{"compound": "RuRh2Pd", "space_group": "P4/mmm", "method": "PBEsol", "lowest optical phonon at the zone centre (negative if imaginary) [cm⁻¹]": 122.1, "resistivity from phonons at 300 K (in the basal plane) [μΩ cm]": 7.720, "resistivity from phonons at 300 K (along c) [μΩ cm]": 11.29, "electron-phonon coupling constant λ": 0.410, "electrons' mean free path at 300 K [nm]": 6.814}